Simulation summary

## LaB<sub>2</sub>C<sub>6</sub> [Cmmm, orthorhombic]
r2SCAN results
enthalpy of formation: -0.21 eV atom⁻¹

## Cs2RbKO4 [P-6m2]
r2SCAN results
enthalpy of formation: -1.10 eV atom⁻¹